Simulation summary

Calculations on CaNiGe2 (space group Cmcm) with r2SCAN yield a real part of the dielectric constant at a wavelength of 633 nm of -0.83 and an imaginary part of the dielectric constant at a wavelength of 633 nm of 11.

Calculations on LaPoF (space group P63/mmc) with r²SCAN shifted to the HSE06 gap+SOC yield a calculated blueshift of the absorption onset from the bandgap of 0.18 eV, an E_onset (direct absorption, α = 10/μm) of 2.20 eV, a coefficient of direct absorption for 589 nm light of 7.4 per μm and a theoretical maximum power conversion efficiency of a 0.5 μm thick solar cell from direct absorption of 17.3 %.

With r²SCAN+U, we obtain for BiCu2O3 (space group C2/m) a Bi 6s PDOS at EF (states/eV/Bi atom) of 0.001, a Bi 6p PDOS at EF (states/eV/Bi atom) of 0.005, a Cu 3d PDOS at EF (states/eV/Cu atom) of 0.062 and an O 2p PDOS at EF (states/eV/O atom) of 0.024.

Calculations on Na2PbRh2O6 (space group C2/m) with r²SCAN shifted to the HSE06 gap yield a long-wavelength refractive index of 2.43, an optical permittivity ε_opt of 5.92, a real refractive index (589 nm) of 2.71, a zero-frequency electronic birefringence Δn(0) of 0.618, an optical anisotropy Δn (589 nm) of 0.905 and an E_onset (direct absorption, α = 1/μm) of 2.68 eV.

With r2SCAN, we obtain for MgAgSn2 (space group P4/mmm) a density of states at the Fermi level with spin-orbit coupling of 0.33 per eV per atom.

With r2SCAN, we obtain for HfTi2AuC (space group P4/mmm) a shear modulus G of 118 GPa, an elastic modulus of 291 GPa, a Poisson ratio (ν) of 0.23, a ρ_calc of 10.4 g cm⁻³, a bulk modulus −V(∂P/∂V) of 180 GPa and a universal elastic anisotropy index of 0.20.

With r2SCAN, we obtain for BaMg2Zn (space group R3m) a real part of the dielectric constant at a wavelength of 633 nm of -2.7 and an imaginary part of the dielectric constant at a wavelength of 633 nm of 10.

Calculations on KBa3BiO6 (space group R-3c) with r2SCAN yield a splitting of the top two valence bands of 0.00 eV.